Simulation summary

Task: estimate the PBE0-D3(BJ)//ωB97X-D3(BJ) result for the gas-phase dissociation Co(vtms)(CO)(NO) → Co(vtms)(NO) + CO (vtms: vinyltrimethylsilane) (remark: not checked against measurements).
Answer: bond dissociation energy at 0 K 1.42 eV